Within LDA, hexagonal ordered W0.5Mo0.5O2 (space group P-6m2) (-2% isotropic strain within the (0001) plane) is found to have an electron effective mass of 0.62 electron masses.